Simulation summary

MnFeF$_5$ (C2/m)
functional: r²SCAN+U
mass density: 3.31 g cm⁻³
E$_{hull}$ (compound itself excluded from the hull): 45 meV per atom

Mn$_3$Co$_3$B$_2$ (Pmmm)
functional: r2SCAN meta-GGA
mass density: 7.46 g cm⁻³
cohesion energy: 4.81 eV atom⁻¹
total DOS at the Fermi energy: 0.37 per eV per atom

CoNbCl$_6$ (R3)
functional: r²SCAN+U+rVV10
mass density: 3.20 g cm⁻³
E$_{hull}$ (compound itself excluded from the hull): 46 meV per atom

H$_3$B$_7$O$_9$ (R3)
functional: DFT (PBE)
mass density: 0.74 g cm⁻³
E$_{hull}$ (compound itself excluded from the hull): 26 meV per atom
cohesion energy: 5.99 eV atom⁻¹

SnGeTe$_2$ (R3m)
functional: r²SCAN+rVV10
mass density: 6.27 g cm⁻³
E$_{hull}$ (compound itself excluded from the hull): 23 meV per atom
cohesion energy: 3.28 eV atom⁻¹

Sc3RhC4 (C2/m)
functional: DFT (PBE)
mass density: 5.08 g cm⁻³
E$_{hull}$ (compound itself excluded from the hull): -11 meV per atom
cohesion energy: 6.70 eV atom⁻¹
total DOS at the Fermi energy: 0.22 per eV per atom

quadruple perovskite CaCu$_3$Mn$_4$O$_{12}$ (Im-3)
functional: r2SCAN meta-GGA
mass density: 5.76 g cm⁻³
E$_{hull}$ (compound itself excluded from the hull): -6 meV per atom
cohesion energy: 4.85 eV atom⁻¹

Cs$_2$SrPbSn$_3$ (Pmn2$_1$)
functional: r2SCAN meta-GGA
mass density: 5.03 g cm⁻³
E$_{hull}$ (compound itself excluded from the hull): 68 meV per atom
cohesion energy: 2.68 eV atom⁻¹

Ti$_4$N$_5$ (C2/m)
functional: r2SCAN meta-GGA
mass density: 4.65 g cm⁻³
E$_{hull}$ (compound itself excluded from the hull): 36 meV per atom
cohesion energy: 6.47 eV atom⁻¹
total DOS at the Fermi energy: 0.30 per eV per atom

KCuS (Pnma)
functional: r2SCAN meta-GGA
mass density: 2.54 g cm⁻³
E$_{hull}$ (compound itself excluded from the hull): -7 meV per atom
cohesion energy: 3.43 eV atom⁻¹

LaB$_6$ (Pm-3m)
functional: r2SCAN meta-GGA
mass density: 4.72 g cm⁻³
E$_{hull}$ (compound itself excluded from the hull): -183 meV per atom
cohesion energy: 6.50 eV atom⁻¹
total DOS at the Fermi energy: 0.11 per eV per atom
measured: density 4.76 g/cm³ (cubic, 298 K), cohesive energy 6.249 eV per atom (atomisation enthalpy at 298 K, laser-induced fluorescence)

RbNaMnI$_4$ (I-4)
functional: r²SCAN+U
mass density: 3.61 g cm⁻³
E$_{hull}$ (compound itself excluded from the hull): 25 meV per atom

K2CrOsO6 (Fm-3m)
functional: r2SCAN meta-GGA
mass density: 6.04 g cm⁻³
E$_{hull}$ (compound itself excluded from the hull): 100 meV per atom
cohesion energy: 4.76 eV atom⁻¹
total DOS at the Fermi energy: 0.21 per eV per atom

Mn$_3$BiSb (P-6m2)
functional: r2SCAN meta-GGA
mass density: 7.78 g cm⁻³
E$_{hull}$ (compound itself excluded from the hull): 116 meV per atom
cohesion energy: 2.91 eV atom⁻¹
total DOS at the Fermi energy: 0.37 per eV per atom

Rb$_2$Os$_2$Mo$_6$O$_{27}$ (P-3)
functional: r²SCAN+U
mass density: 3.77 g cm⁻³
E$_{hull}$ (compound itself excluded from the hull): 17 meV per atom

Lu$_2$O$_3$ (C2/m)
functional: DFT (PBE)
mass density: 8.55 g cm⁻³
E$_{hull}$ (compound itself excluded from the hull): 146 meV per atom
cohesion energy: 6.92 eV atom⁻¹
measured: Lu2O3 (Ia-3): density 9.42 g/cm³ (theoretical density)

CeCuOSe (P4/nmm)
functional: DFT (PBE)
mass density: 7.06 g cm⁻³
E$_{hull}$ (compound itself excluded from the hull): 52 meV per atom
cohesion energy: 5.31 eV atom⁻¹
total DOS at the Fermi energy: 1.61 per eV per atom

BaSrMn$_2$As$_4$ (Amm2)
functional: r2SCAN meta-GGA
mass density: 5.27 g cm⁻³
E$_{hull}$ (compound itself excluded from the hull): -3 meV per atom
cohesion energy: 3.69 eV atom⁻¹

KHg$_5$Cl$_{11}$ (C2/m)
functional: r²SCAN+D3
mass density: 5.16 g cm⁻³
E$_{hull}$ (compound itself excluded from the hull): 0 meV per atom

Eu$_2$Zn$_2$Sb$_2$O (P-4m2)
functional: DFT (PBE)
mass density: 7.11 g cm⁻³
E$_{hull}$ (compound itself excluded from the hull): 106 meV per atom
cohesion energy: 3.14 eV atom⁻¹
total DOS at the Fermi energy: 0.63 per eV per atom

CaCO3 (P212121)
functional: r2SCAN meta-GGA
mass density: 2.73 g cm⁻³
E$_{hull}$ (compound itself excluded from the hull): 9 meV per atom
cohesion energy: 6.07 eV atom⁻¹
measured: CaCO3 (R-3c): cohesive energy 2849.3 kJ/mol (298 K, enthalpy of atomisation at 298.15 K); CaCO3 (calcite, R-3c): density 2.7 g/cm³

CaBe2Ge2-type BaPt$_2$As$_2$
functional: r2SCAN meta-GGA
mass density: 10.68 g cm⁻³
E$_{hull}$ (compound itself excluded from the hull): 70 meV per atom
cohesion energy: 4.67 eV atom⁻¹
total DOS at the Fermi energy: 0.61 per eV per atom

V6Ge2C (P-3m1)
functional: r2SCAN meta-GGA
mass density: 6.75 g cm⁻³
cohesion energy: 5.22 eV atom⁻¹
total DOS at the Fermi energy: 0.676 per eV per atom

Sc4Os7Ge6 (Im-3m)
functional: DFT (PBE)
mass density: 11.82 g cm⁻³
E$_{hull}$ (compound itself excluded from the hull): 39 meV per atom
cohesion energy: 6.17 eV atom⁻¹
total DOS at the Fermi energy: 0.97 per eV per atom